Calculations on scandium indium sulfide (Sc₂InS) in #166 with r²SCAN+rVV10 yield a K0 of 84 GPa.
With r2SCAN, we obtain for rubidium potassium selenide (Rb₂K₁₂Se₇) in #148 (temperature: 300) a c-axis lattice thermal conductivity at 300 K from the Boltzmann transport equation with r2SCAN of 1.57 W/m-K.
With r2SCAN, we obtain for AlSiCN in #156 an electronic contribution to the dielectric constant from r2SCAN of 5.35.
With r2SCAN, we obtain for Ho6ScSe8 in Fm-3m a formation energy of -2.07 eV/atom.